Calculated properties

At the r²SCAN with hybrid band edges level, GaN covered by amorphous Al0.6Zr0.4O1.46N0.16 (remark: a learned potential made the glass; this method failed a lab check: barrier for electrons) shows a ΔEc (Al0.6Zr0.4O1.46N0.16 minus GaN) of 1.922 eV. According to r²SCAN with HSE06 band edges, AlGaAs2(110) with a TiCr2 overlayer (remark: this method failed its lab check) has an n-type Schottky barrier height of 0.77 eV and a p-type Schottky barrier height of 0.97 eV. According to r²SCAN with HSE06 band edges, AlSb(001) with a Sc3RuC4 overlayer (remark: this method failed its lab check) has an n-type Schottky barrier height of 0.61 eV and a p-type Schottky barrier height of 0.96 eV. According to r²SCAN+rVV10 with HSE06 band edges, a Mo(110) (Im-3m)/Ag2BaSnSe4(100) (I222) stack (remark: this method failed a lab check: a barrier's change between two metals on one substrate) has an n-type Schottky barrier height of 0.98 eV and a p-type Schottky barrier height of -0.10 eV. At the r²SCAN with HSE06 band edges level, AlN(000-1) with a Sc3In overlayer (remark: this method failed its lab check) shows an n-type Schottky barrier height of 0.78 eV and a p-type Schottky barrier height of 4.83 eV. According to r²SCAN+rVV10 with HSE06 band edges, La(111) on top of rhombohedral trifluoride-type AlF3(11−20) has an n-type Schottky barrier height of 2.42 eV. At the r²SCAN with HSE06 band edges level, Ge(110) with an ErH2 overlayer (remark: this method failed its lab check; 4f levels left out) shows an n-type Schottky barrier height of 0.49 eV and a p-type Schottky barrier height of 0.16 eV. According to r²SCAN+rVV10 with HSE06 band edges, a TmAu(111) (Pm-3m)/K2S(111) (Fm-3m) stack (remark: this method failed a lab check: a barrier's change between two metals on one substrate; 4f levels left out) has an n-type Schottky barrier height of 0.02 eV and a p-type Schottky barrier height of 3.33 eV. At the r²SCAN+rVV10 with HSE06 band edges level, Nb(110) on top of rock salt-type LiF(110) shows an n-type Schottky barrier height of 4.80 eV. According to r²SCAN+rVV10 with HSE06 band edges, Fm-3m Rh(100) on I-42m Cu2CdSnTe4(001) (remark: this method failed a lab check: a barrier's change between two metals on one substrate) has an n-type Schottky barrier height of 0.35 eV and a p-type Schottky barrier height of 0.16 eV. According to r²SCAN+rVV10 with HSE06 band edges, an AuSn(0001) (P63/mmc)/InAs(111)A (F-43m) stack (remark: this method failed a lab check: a barrier's change between two metals on one substrate) has an n-type Schottky barrier height of 0.05 eV and a p-type Schottky barrier height of 0.24 eV. According to r²SCAN+rVV10 with HSE06 band edges, Al(001) on NaF(110) (rock salt structure) has an n-type Schottky barrier height of 1.89 eV. At the r²SCAN+rVV10 with HSE06 band edges level, Ni(001) on top of wurtzite-type AlN(11−20) shows an n-type Schottky barrier height of 2.98 eV. According to r²SCAN+rVV10 with HSE06 band edges, a HfSi2(010) (Cmcm)/Sc2Si2O7(110) (C2/m) stack (remark: this method failed a lab check: a barrier's change between two metals on one substrate) has an n-type Schottky barrier height of 1.04 eV and a p-type Schottky barrier height of 5.34 eV. At the r²SCAN+rVV10 with HSE06 band edges level, Fd-3m LaPt2(100) on Pbca PdS2(001) (remark: this method failed a lab check: a barrier's change between two metals on one substrate) shows an n-type Schottky barrier height of 0.32 eV and a p-type Schottky barrier height of 0.59 eV. According to r²SCAN+rVV10 with HSE06 band edges, a HoTl(110) (Pm-3m)/BP(110) (F-43m) stack (remark: this method failed a lab check: a barrier's change between two metals on one substrate; 4f levels left out) has an n-type Schottky barrier height of 1.27 eV and a p-type Schottky barrier height of 0.68 eV. At the r²SCAN+rVV10 with HSE06 band edges level, P-6m2 WN(0001) on Pnma SrCO3(100) (remark: this method failed a lab check: a barrier's change between two metals on one substrate) shows an n-type Schottky barrier height of 2.37 eV and a p-type Schottky barrier height of 4.04 eV. At the r²SCAN+rVV10 with HSE06 band edges level, P-31m Ta2N(11-2-1) on Pbcm PbO(100) (remark: this method failed a lab check: a barrier's change between two metals on one substrate) shows an n-type Schottky barrier height of 0.20 eV and a p-type Schottky barrier height of 2.70 eV. According to r²SCAN+rVV10 with HSE06 band edges, R-3m Ti5Al2C3(0001) on I-42d AgAlS2(110) (remark: this method failed a lab check: a barrier's change between two metals on one substrate) has an n-type Schottky barrier height of 0.80 eV and a p-type Schottky barrier height of 2.39 eV. According to r²SCAN with HSE06 band edges, GaN(0001) with a Pt3Ga overlayer (remark: this method failed its lab check) has an n-type Schottky barrier height of 1.53 eV and a p-type Schottky barrier height of 1.62 eV. According to r²SCAN+rVV10 with HSE06 band edges, a RuB2(001) (Pmmn)/BiGaO3(010) (Pcca) stack (remark: this method failed a lab check: a barrier's change between two metals on one substrate) has an n-type Schottky barrier height of 0.30 eV and a p-type Schottky barrier height of 2.64 eV. At the r²SCAN with HSE06 band edges level, Si(110) with a Cr3Si overlayer, with interfacial C (remark: this method failed its lab check) shows an n-type Schottky barrier height of 0.55 eV and a p-type Schottky barrier height of 0.57 eV. At the r²SCAN with HSE06 band edges level, BP(001) with a WSi2 overlayer (remark: this method failed a lab check: a barrier's change between two contacts on one III–V crystal; this method failed a lab check: a barrier's change between two nitrides or other such compounds on Si or Ge) shows an n-type Schottky barrier height of 0.92 eV and a p-type Schottky barrier height of 1.03 eV. According to r²SCAN with HSE06 band edges, InGaP2(110) with a TiCr2 overlayer (remark: this method failed its lab check) has an n-type Schottky barrier height of 0.96 eV and a p-type Schottky barrier height of 0.78 eV. According to r²SCAN with hybrid band edges, amorphous MgO on InGaAs2 (remark: a learned potential made the glass; this method failed its lab check) has a ΔEc (MgO minus InGaAs2) of 2.218 eV and a ΔEv (barrier for holes from InGaAs2 into MgO) of 2.922 eV. According to hybrid DFT (HSE06), the interface of Au(001) on InP(001) (remark: an idealized interface; the same calculation in r2SCAN failed its lab check on Si and Ge) has an electron SBH of 0.46 eV and a Schottky barrier height to p-type material, φBp of 0.89 eV. According to r²SCAN with HSE06 band edges, CdSe(000-1) with a Ta overlayer (remark: this method failed a lab check: a barrier's change between two contacts on one III–V crystal; this method failed a lab check: a barrier's change between two nitrides or other such compounds on Si or Ge) has an n-type Schottky barrier height of -0.38 eV and a p-type Schottky barrier height of 1.80 eV. At the r²SCAN+rVV10 with HSE06 band edges level, W(110) on top of spinel-type MgGa2O4(001) shows an n-type Schottky barrier height of 1.09 eV. At the r²SCAN with HSE06 band edges level, β-Ga2O3(100) with a WN overlayer (remark: this method failed its lab check) shows an n-type Schottky barrier height of -0.01 eV and a p-type Schottky barrier height of 4.19 eV. At the r²SCAN+rVV10 with HSE06 band edges level, Ti(0001) on top of Sr-terminated orthorhombic perovskite-type SrHfO3(010) shows an n-type Schottky barrier height of 1.15 eV. At the r²SCAN with HSE06 band edges level, GaSb(001) with a Zr2Ni overlayer (remark: this method failed its lab check) shows an n-type Schottky barrier height of 0.31 eV and a p-type Schottky barrier height of 0.23 eV. According to hybrid DFT (HSE06), Te substituting for Si at the NiSi(100)/Si(111) interface (1.3×10¹⁴ per cm²) (remark: an idealized interface; the same calculation in r2SCAN failed its lab check) has an electron SBH of 0.41 eV and a Schottky barrier height to p-type material, φBp of 0.74 eV.